DFT results

Task: estimate the LAK on r2SCAN geometries result for an O atom (of a hydroxyl; neighbours Zn at 2.02 Å (which has 5 O), Zn at 2.06 Å (5 O), In at 2.22 Å (6 O); H at 0.973 Å; 0.97 Å from the defect) at interstitial H (charge -1; as a hydroxyl; nearest metals Zn at 2.4 Å, Zn at 2.5 Å, Ga at 2.5 Å, Ga at 2.5 Å and In at 2.8 Å) in amorphous InGaZnO4 (a-InGaZnO4) (remark: such values missed their lab check; a learned potential made the glass; metals trap two of the electrons, and in HSE06 such forms are almost never as stable as charge +1).
Answer: ¹⁷O QCC (C_Q) -5.75 MHz and η_Q 0.38